[MACE-MPA-0 (machine-learned potential)] SnHfPb₂O₆ in Pmm2, no. 25: lowest optical phonon at the zone centre (negative if imaginary) = -57.67 cm⁻¹
[rev-vdW-DF2] ZrSSe in P3m1, no. 156: shear modulus (Hill average) = 24.59 GPa, Young's modulus (Hill average) = 59.86 GPa, elastic constant C11 = 120.8 GPa, elastic constant C12 = 24.96 GPa, elastic constant C13 = 8.77 GPa
[DFT (PBEsol)] In₆As₅Sb in P3m1, no. 156: lattice constant a = 4.357 Å, lattice constant c = 21.37 Å, density = 5.600 g/cm³, mean distance to the nearest neighbour = 2.648 Å, shortest distance from Sb to its first shell of neighbours = 2.752 Å, longest distance from Sb to its first shell of neighbours = 2.818 Å
[rev-vdW-DF2] W2TiMoSe8 in Pmm2: volume = 21.3 Å³ per atom
[rev-vdW-DF2] Al₂B₄N₅P in Cm, no. 8: density of states within about 0.4 eV of the Fermi level = 0.092 states/eV per atom
[DFT (PBEsol)] Y2HfTiO7 in Cm: volume = 15.2 Å³ per atom
[PET-OMat-S (machine-learned potential)] Mo₂NbC₃ in P6̄2m, no. 189, at a pressure of 10 GPa: volume = 10.5 Å³ per atom
[DFT (PBEsol)] InGaPSb in R3m, -0.5% biaxial strain in the (0001) plane: lattice constant a = 4.207 Å, lattice constant c = 41.92 Å, density = 5.229 g/cm³, mean distance to the nearest neighbour = 2.512 Å, shortest distance from P to its first shell of neighbours = 2.359 Å, longest distance from P to its first shell of neighbours = 2.567 Å
[DFT (PBEsol)] In3Ga2N3As2 in Imm2: energy of formation = -0.03 eV per atom
[HSE06@PBE] AlGa₂In₃N₆ in Cm, no. 8, at a pressure of 8 GPa: theoretical band gap = 1.79 eV
[vdW-DF-cx] ordered W₀.₂₅Mo₀.₇₅S₂ in Cm, no. 8, +2% strain along the [010] axis, no transverse cell relaxation: energy relative to the unstrained cell = 4.982 meV/atom, uniaxial stress, positive in tension = 4.454 GPa
[r2SCAN meta-GGA] TaNbS2Se2, sheet: work function = 5.85 eV
[DFT-LDA] cubic LaAlO3 in Pm-3m, +0.8% biaxial strain in the (001) plane: theoretical band gap = 3.33 eV [experimental value: unstrained LaAlO3 (perovskite): band gap 5.6 eV (d-state bandgap)]
[DFT (PBE)] Pd₃NiGe₄ in Pm, no. 6, (001) in-plane biaxial strain of +1.2%: volume = 16.3 Å³ per atom
[DFT-LDA] V2S5 in Cmmm, at 1 GPa: theoretical band gap = 0.00 eV
[DFT (PBE)] NiFeO₃ in R3̄, no. 148: lattice constant a = 4.862 Å, lattice constant c = 13.41 Å, density = 5.900 g/cm³, mean distance to the nearest neighbour = 1.891 Å, shortest distance from Fe to its first shell of neighbours = 1.876 Å, longest distance from Fe to its first shell of neighbours = 1.932 Å
[PBE+rVV10L] delta3-MoN, (0001) in-plane biaxial strain of -2%: density of states within about 0.4 eV of the Fermi level = 0.429 states/eV per atom
[MACE-MPA-0 (machine-learned potential)] ZnCdMg₂Se₄ in Pm, no. 6: volume = 27.1 Å³ per atom
[DFT (PBEsol)] double perovskite AlLiNa₂H₆: lowest optical phonon at the zone centre (negative if imaginary) = -298.2 cm⁻¹, mean electronic relative permittivity = 3.766, long-wavelength refractive index (mean over directions) = 1.941, birefringence (extraordinary less ordinary index) = 0.000
[LAK] La2TaNbO8 in P2, on the lattice of Lu2TaNbO8: hole mass (harmonic mean over directions) = 1.198 m_e
[DFT (PBEsol)] ZrS in P4/nmm, no. 129: density of states within about 0.2 eV of the Fermi level = 0.586 states/eV per atom, mean Fermi velocity = 5.777 10⁵ m/s
[DFT (PBE)] SnTaCa₂O₆ in P4/mmm, no. 123: volume = 13.7 Å³ per atom
[HSE06@PBE] AlInO₃ in Cc, no. 9, uniaxially strained by +3% along [010]: theoretical band gap = 3.73 eV
[PBE0] Cd2PI in R3m, -1.5% biaxial strain in the (0001) plane: theoretical smallest direct gap = 1.443 eV